Computed values

1. KCu2VO4 in I-42m, #121: DFT-PBEsol mean electron effective mass 0.96 m_e
2. CsTaOBrF3 in P1, #1: rVV10 (remark: doubtful) mean electron effective mass 1.83 m_e
3. Cd3Hg2S2Te3 in Imm2, #44: DFT (r2SCAN) (remark: doubtful: the gap is so narrow that the bands may be inverted) mean electron effective mass 0.05 m_e
4. Mg3CdZn2Se6 in P1, #1: DFT-PBEsol mean electron effective mass 0.14 m_e
5. Rb2LiRhBr6 in P-3m1, #164: AM05 mean electron effective mass 1.09 m_e
6. TlKHgTe in F-43m, #216: mBJ mean electron effective mass 0.41 m_e
7. SrYAuS3 in Cmcm, #63: vdW-DF-cx (remark: doubtful) mean electron effective mass 0.91 m_e
8. BaSr3S4 in Cmmm: hybrid DFT (HSE06) (remark: doubtful) mean electron effective mass 0.42 m_e
9. Ga2Al2P3Sb in C2, #5: DFT (LDA) (remark: doubtful) mean electron effective mass 0.22 m_e
10. K3NaSe4O10 in Pm, #6: DFT-PBEsol (remark: doubtful) mean electron effective mass 2.61 m_e
11. ZnIn2SiO6 in R-3, #148: vdW-DF mean electron effective mass 0.25 m_e
12. KNaZnTe2 in I-4m2, #119: DFT (r2SCAN) mean electron effective mass 0.19 m_e
13. BaBi2O4 in R-3m, #166: rVV10 mean electron effective mass 0.67 m_e
14. RbKMg2Sb2 in P4mm: PBEsol+D3(BJ) mean electron effective mass 0.28 m_e
15. Zn2Ga2O5 in R3m, #160: vdW-DF-cx mean electron effective mass 0.20 m_e
16. AgInP2Se5S in P1, #1: rVV10 mean electron effective mass 0.18 m_e